{"compound": "PdNi₅Al₆", "space_group": "C2/m, #12", "system": "ε_biax = +1.5% in the (010) plane, all other strains zero", "method": "SCAN", "theoretical band gap E_g [eV]": 0.00}
{"compound": "PdPtGeSi", "space_group": "Pm, #6", "system": "-2% isotropic strain within the (001) plane", "method": "DFT-PBEsol", "mean density of states in a window of roughly ±0.2 eV centred on E_F [states/eV per atom]": 0.257, "E(ε) − E(0) [meV per atom]": 9.746, "mean in-plane stress σ_∥ (positive = tensile) [GPa]": -5.003}
{"compound": "ordered SnSe₀.₅Te₁.₅", "space_group": "P3m1, #156", "method": "rev-vdW-DF2", "volume per atom [Å³ per atom]": 30.6}
{"compound": "GeBiSbS₄", "space_group": "R3m, #160", "system": "+1% isotropic strain within the (0001) plane", "method": "rev-vdW-DF2", "remark": "doubtful: the gap is so narrow that the bands may be inverted", "average electron effective mass [m_e]": 2.34}
{"compound": "CaPb₂AsBi", "space_group": "P3m1, #156", "method": "DFT-PBEsol", "volume per atom [Å³ per atom]": 31.5}
{"compound": "ZrSi₂O₆", "space_group": "C222, #21", "system": "pressure: 12 GPa", "method": "DFT-PBE", "remark": "doubtful", "lattice constant a [Å]": 4.766, "lattice parameter c [Å]": 5.850}
{"compound": "Fe₂Co₃Ni₃", "space_group": "P4mm, #99", "system": "-3% isotropic strain within the (001) plane", "method": "EAM (force field)", "E(ε) − E(0) [meV per atom]": 10.09, "mean in-plane stress σ_∥ (positive = tensile) [GPa]": -5.446}
{"compound": "CSnO₄", "space_group": "C2, #5", "method": "DFT (LDA)", "average electron effective mass [m_e]": 0.43}